Calculated properties

CO on Mo(321), 1.11 nm² cell; r2SCAN+rVV10//rev-vdW-DF2 (remark: the surface itself rearranges; at best metastable in rev-vdW-DF2; a forced packing, past saturation; lies above a mixture of thinner and denser layers in rev-vdW-DF2); mean adsorption energy per adsorbate at 18.9 per nm² (negative values mean binding): -1.24 eV
Ca/Hf co-substituted wurtzite AlN with cation-site fractions of 4.17% Ca and 4.17% Hf, stress-free, one quasi-random Al44Ca2Hf2N48 cell; r2SCAN+rVV10; vL along c at constant D: 9.89 km s⁻¹
amorphous In-Ga-Zn oxide (In:Ga:Zn = 4:1:1), O atom (neighbours Ga at 1.92 Å (which has 4 O), Ga at 1.96 Å (5 O), Zn at 1.99 Å (4 O), In at 2.27 Å (6 O)), defect-free, quenched sample 4, 1 eV broadening, energy scale calibrated to ZnO's measured peak; LAK with a full core hole on r2SCAN geometries (remark: such values missed their lab check; a learned potential made the glass); photon energy at which the O K-edge absorption cross section first reaches 0.25 Mb: 532.73 eV; O K-edge XAS intensity-weighted average energy (IWAE, 528–548 eV): 538.59 eV; O K-edge XANES peak energy (peak 1 of 2): 534.9 eV; E_peak (O K-edge XAS, 2nd of 2 peaks): 537.6 eV
amorphous Si3N4 with 4.3 NH2 and 4.3 NH per nm², reaction N-H* + Ru(EtCp)2 → N-Ru(EtCp)* + EtCpH (Ru(EtCp)2 = bis(ethylcyclopentadienyl)ruthenium), 1.16 nm² cell; rev-vdW-DF2//r2SCAN+rVV10 (remark: r2SCAN+rVV10 missed its lab check on barriers; a higher saddle may lie on the way; a lower path may exist; crowded by its periodic images; its edge-sharing tetrahedra may be unusually reactive; one patch of a glass that a learned potential made; the slab has a lower form); transition-state energy relative to the adsorbed state: 2.42 eV
unsupported (101) nanosheet comprising 6 cationic layers of t-HfO2 (P42/nmc), indexed on a 3.6 × 3.6 × 5.2 Å cell, 1×2 cell, bare, doped with 2 La for Hf and 1 O vacancy per 89 Å² cell, dopants in the second cation layer; one-shot HSE06 on r2SCAN+rVV10 orbitals and geometries (remark: not checked against measurements; the doped film is only metastable); La solution energy with hexagonal La2O3 as reactant and monoclinic HfO2 as product: -0.612 eV per La
the Σ41 (910)[001] symmetric tilt grain boundary in bcc Ta; DFT (r2SCAN) (remark: not checked against measurements; a lower structure may exist); W_sep: 4.49 J m⁻²
CH3NCH2/C54-TiSi2(131) (Si/Ti-terminated, axis convention a < b < c); rev-vdW-DF2; shortest C–Si bond length between adsorbate and surface: 1.94 Å; shortest N–Si bond length between adsorbate and surface: 1.86 Å; shortest N–Ti bond length between adsorbate and surface: 2.23 Å; longest C–H bond in the adsorbed species: 1.11 Å; longest C–N bond in the adsorbed species: 1.48 Å
Br in place of one N atom 4.3 Å below the TiN(100) surface; rev-vdW-DF2; Br height above the topmost atoms of the clean surface: -4.15 Å; Br displacement from the ideal lattice site: 0.15 Å; shortest Br–Ti distance: 2.37 Å; q_Bader(Br): -0.70 e; maximal displacement magnitude among host atoms: 0.47 Å
Si(100)-(2×1), with one H on each dimer atom, reaction Si-H* + Hf(NEtMe)4 → Si-NEtMe* + HfH(NEtMe)3 (Hf(NEtMe)4 = tetrakis(ethylmethylamido)hafnium), 1.18 nm² cell; ωB97M-V//r2SCAN+rVV10 (remark: not checked against measurements); energy change of reaction from isolated reactants to adsorbed products: -0.81 eV; ΔEr for non-interacting reactants going to non-interacting products: 0.28 eV; ΔE_des (gaseous product): 1.09 eV
pristine AlN(10-10), Cl atom (bonded to Zr, and to Al of the surface; one of 4 alike) of intact adsorbed ZrCl4, coverage 1.08 per nm²; PBEsol ΔSCF on r2SCAN+rVV10 geometries (remark: not checked against measurements); Cl 2p3/2 core-electron binding energy shift (ΔCEBE) relative to Cl bound to Zr in an isolated ZrCl4 molecule: -1.61 eV
low-cristobalite SiO2 (101) facet carrying trimethylsilyloxy groups at 2.4/nm² and OH at 2.4/nm², C atom (bonded to 3 H and Al; one of 2 alike) of intact adsorbed AlMe2(OiPr), coverage 0.61 per nm²; PBEsol ΔSCF on r2SCAN+rVV10 geometries (remark: its lab check passed, but had no case like this; one of several forms of this termination); C 1s core-level binding energy (CLBE, from the surface's pre-adsorption vacuum level, aligned to one measured peak): 287.52 eV
H3PO4-mediated Si–O bond scission in the SiO2 model cluster Si(OH)2F-OSiH3 in water, 3 further explicit waters, etchant at 1 mol/L, an alternative to the lowest path found, associative path; DLPNO-CCSD(T)/CBS//B3LYP-D4 plus ωB97M-V/SMD solvation (remark: this method missed its lab check); Gibbs free energy barrier at 25 °C (largest rise from the reactants or any preceding minimum): 86.0 kJ mol⁻¹